{"compound": "CaMgO₂", "space_group": "P4/mmm", "method": "MACE-MPA-0 (machine-learned potential)", "alloy formation enthalpy from the Fm-3m parent compounds CaO and MgO [meV atom⁻¹]": 149.2}
{"compound": "Ca3MgO4", "space_group": "Pm-3m", "method": "TPSS", "remark": "doubtful: it includes the strain energy of another functional's geometry", "alloy formation enthalpy from the Fm-3m parent compounds CaO and MgO [meV atom⁻¹]": 107.3}
{"compound": "CaMg3O4", "space_group": "Pm-3m", "method": "TPSS", "remark": "doubtful: it includes the strain energy of another functional's geometry", "alloy formation enthalpy from the Fm-3m parent compounds CaO and MgO [meV atom⁻¹]": 146.9}